Calculated properties

When orthorhombic Au2SrSiSe4 in I222, no. 23 is calculated with r2SCAN+rVV10, the theoretical density is 6.62 g/cc, the formation energy with respect to competing phases is 49 meV atom⁻¹ and the crystal binding energy relative to isolated atoms is 3.92 eV/atom.

When a cubic Fe3Ti5(110) slab in Im-3m, no. 229 (slab: large) is calculated with RPBE, the RPBE adsorption energy of H is -0.84 eV, the RPBE Ead(CH3) is 0.04 eV and the RPBE adsorption energy of H relative to that of CH3 is -0.87 eV.

When orthorhombic Ti2Ba3O7 in Fmm2, no. 42 is calculated with an optimally tuned hybrid (PBE-based), the tuned short-range exact-exchange mixing parameter is 21.0 % and the Wannier function spread (tuning orbital) is 1.63 Å².

We ran r²SCAN on Sr2BiVO6 in Cmc21 and found that its theoretical density is 5.33 g/cc, its formation energy with respect to competing phases is -1 meV atom⁻¹ and its crystal binding energy relative to isolated atoms is 5.44 eV/atom.

When a H_i center in orthorhombic Al3Pd5 in Pbam, no. 55 is calculated with r²SCAN, the H binding energy (one added atom) is -0.70 eV, the volume change on inserting one H atom is 3.6 Å3 and the change in total cell magnetisation on addition of one hydrogen atom is 0.00 μ_B.

When tetragonal VLa16Si11 in P-4, no. 81 is calculated with r²SCAN, the theoretical density is 5.24 g/cc, the formation energy with respect to competing phases is 70 meV atom⁻¹, the crystal binding energy relative to isolated atoms is 4.88 eV/atom and the DOS at EF is 0.33 per eV per atom.

We ran r²SCAN on orthorhombic MgBiLiO4 in Imma, no. 74 and found that its shear modulus G is 49 GPa and its E is 126 GPa.

When triclinic GaCu16Sr7O24 in P1, no. 1 is calculated with r2SCAN+U, the volume per atom is 13.1 Å³ per atom.